Simulation summary

Al1 Cu1 H4 (space group #65), (100)-oriented surface, slab thickness = 8.8 Å
functional: PBE+D3(BJ)
D(E) averaged from about 0.2 eV below to about 0.2 eV above EF: 0.101 states/eV per atom

MgAgAs-type LuAuSn, (110)-oriented surface, slab thickness = 7.0 Å
functional: PBEsol
D(E) averaged from about 0.2 eV below to about 0.2 eV above EF: 0.944 states/eV per atom

MnP-type palladium monosilicide (space group #62)
functional: PBEsol
D(E) averaged from about 0.2 eV below to about 0.2 eV above EF: 0.238 states/eV per atom

Be2 Ga1 Ti3 (space group #164), (10-10)-oriented surface, slab thickness = 3.7 Å
functional: r²SCAN
D(E) averaged from about 0.2 eV below to about 0.2 eV above EF: 1.066 states/eV per atom